Formula, Case, Functional, Vertical rise Δz of N at 5.07 fs [angstrom], Vertical rise Δz of N at 10.66 fs [angstrom], Vertical rise Δz of N at 16.23 fs [angstrom], Vertical rise Δz of N at 25.42 fs [angstrom], Vertical rise Δz of N at 39.46 fs [angstrom], Vertical rise Δz of N at 59.11 fs [angstrom]
"bare tetragonal W2N(001), of the β-Mo2N type", "recoil ejection of N from the surface, kick along the outward normal to the N atom, which has 5 N-W bonds to the surface and is outermost, 1.46 nm² cell at 0 K, one trajectory after a recoil of 8.519 eV", r2SCAN molecular dynamics, 0.54, 1.07, 1.51, 2.03, 2.55, 3.07